According to PBE, the (0001) facet of α-quartz GeO₂ [P3₁21, trigonal] (9.6 Å film) has an electron affinity of 4.92 eV.

At the HSE06 level, the (110) surface of Lu2Si2O7 [C2/m] (10.6 Å film) shows an electron affinity of 2.07 eV.

According to rev-vdW-DF2, a two-dimensional crystal of 2H-WTe₂ [P6₃/mmc, hexagonal] (4 layers) has an electron affinity of 3.96 eV.

At the PBE level, the (11-20) facet of AlScCTe [R3m, rhombohedral] (11.4 Å film) shows an electron affinity of 3.81 eV.

At the HSE06@PBE level, a neutral Te vacancy defect (site 1 of 4) in a sheet of BiSb₃Se₂Te₄ (20-atom cell) shows an electron affinity of 4.10 eV.

According to vdW-DF-cx, the (11-20) surface of Ge3C [P3m1] (8.9 Å film) has an electron affinity of 4.35 eV.

According to PBEsol, a two-dimensional crystal of Sn₄SeS₃ [Pm, monoclinic] (1 layer) has an electron affinity of 3.46 eV.

At the LDA level, the (100) surface of Na4ZrCO6 [C2] (9.3 Å film) shows an electron affinity of 1.75 eV.

At the PBE level, a neutral S-on-Sn antisite in a sheet of SnS2 (36-atom cell) shows an electron affinity of 5.28 eV.

At the PBEsol level, the (110) facet of zinc blende GaAs (22.0 Å film) shows an electron affinity of 4.17 eV. Measurements on the (110) surface of GaAs (F-43m) find an electron affinity of 4.07 eV (single crystal, (110) face, photoelectric threshold minus gap).

At the LDA+U level, the (100) facet of TiZrSr₂O₆ [I4/m, tetragonal] (11.1 Å film) shows an electron affinity of 2.85 eV.

According to HSE06@PBE, the (100) facet of Pb₂SSe [P4/nmm, tetragonal] (4.3 Å film) has an electron affinity of 2.98 eV.

At the LDA level, the (110) facet of AuRbO [I4/mmm, tetragonal] (14.0 Å film) shows an electron affinity of 1.86 eV.

According to HSE06, the (11-20) facet of AlGaN₂ [R3m, rhombohedral] (9.4 Å film) has an electron affinity of 3.04 eV.

According to vdW-DF-cx, a two-dimensional crystal of MoW₂S₆ [Cm, monoclinic] (2 layers) (remark: doubtful) has an electron affinity of 4.18 eV.

At the PBE level, the (11-20) facet of ScYO₃ [P3m1, trigonal] (5.3 Å film) shows an electron affinity of 1.59 eV.